Calculated properties

At the r2SCAN+rVV10 level, a (100)-oriented Y4Al2O surface (I4/mmm, No. 139) (t_film = 11.4 Å) shows a surface formation energy of 1.32 J m⁻².
At the EAM (force field) level, a (11-20)-oriented NiCu4Al2 surface (R3m, No. 160) (t_film = 5.3 Å) shows a surface formation energy of 1.56 J m⁻².